Simulation summary

PBEsol ΔSCF on HSE06 geometries predicts that an O atom (bonded to 3 Al at 1.72 to 1.86 Å; 5.9 Å into the amorphous Al2O3 from the interface) in a stack of Al$_{2}$O$_{3}$ on the As-terminated (001) face of GaAs (remark: atoms' shifts narrowly missed their lab check; one small model of the interface) has an O 1s core-electron binding energy shift (ΔCEBE), with the a-Al$_{2}$O$_{3}$ interior average set to zero of -0.01 eV, an initial-state contribution to the O 1s core-level shift relative to the mean line inside the amorphous Al$_{2}$O$_{3}$ of -0.07 eV and a final-state contribution to the O 1s core-level shift relative to the mean line inside the amorphous Al$_{2}$O$_{3}$ of 0.06 eV.
r2SCAN meta-GGA predicts that B in an interstitial position in monoclinic ZrO$_{2}$ has a minimum B–O interatomic distance in charge state -1 of 1.48 Å.
r²SCAN+rVV10 predicts that the reaction NH3(g) + CH3* → NH2* + CH4(g) (exchange with a surface group; the molecule's H atom bonds to the surface group's C atom, and the rest of the molecule stays on the surface) at a surface In atom next to Ga on otherwise H-covered GaN(0001) (H on three top atoms in four, a neighbouring Ga bears H, 1.05 nm² cell) has a q$_{Bader}$ of the reacting In atom at the TS of 1.60 e, a q$_{Bader}$ of the reacting C atom at the TS of -0.41 e, a q$_{Bader}$ of the reacting N atom at the TS of -1.26 e and a q$_{Bader}$ of the reacting H atom at the TS of 0.33 e.
r²SCAN+rVV10 with PBEsol's Born charges and ε∞ predicts that BaSnO$_{3}$ crystallized in a perovskite lattice (film with -2% equibiaxial strain in the (001) plane, I4/mcm symmetry, axes a$_{pc}$ ≤ b$_{pc}$, monodomain, cell fully clamped, 0 K) (remark: not checked against measurements) has a Tr(ε$_{static}$)/3 of 17.3, a static out-of-plane permittivity of 20.6, a static relative permittivity along the a axis of 15.7, a static permittivity ε$_{b}$ of 15.7 and a static permittivity ε$_{c}$ of 20.6.
DD-PBE0 gives a self-trapped hole center in the peroxide configuration (q = +2) in a-InGaZnO$_{4}$ (quench rate 3 K ps⁻¹) (within a few Å of an O site at E$_{V}$, initially d(O–Ga) = 1.80 Å and d(O–Zn) = 1.91, 1.98 Å) (remark: a learned potential made the glass; not checked against measurements, and a related check on crystals missed; a single hole may be bound too weakly; one site in one model) a defect correlation energy U_eff of -0.32 eV.
LAK on r²SCAN geometries gives an O atom (bonded to 3 In and 1 Zn; 3.43 Å from the defect) at an O vacancy (charge +2; the missing O was bonded to 2 In and 1 Ga; nearest metals In at 2.0 Å, In at 2.2 Å, Ga at 2.3 Å, In at 3.6 Å and Zn at 3.8 Å) in amorphous In-Ga-Zn-O (In:Ga:Zn = 10:1:1) (remark: such values missed their lab check; a learned potential made the glass; includes a lasting rearrangement of the glass) an electric quadrupole coupling constant C_Q of the O-17 nucleus of 4.29 MHz.
ωB97X-D3(BJ) gives gaseous Ga(OiPr)2 (name: diisopropoxogallium) a Hirshfeld charge on Ga of 0.42 e, a Hirshfeld charge on each isopropoxo ligand of -0.21 e, a Hirshfeld spin density on Ga of 0.65 and a Hirshfeld spin population on each isopropoxo ligand of 0.18.
optB88-vdW//rev-vdW-DF2 gives BOH* → OH* + B* on Mo(321) (remark: the same calculation in rev-vdW-DF2 missed its lab check) a forward activation barrier from the adsorbed reactant of 0.64 eV.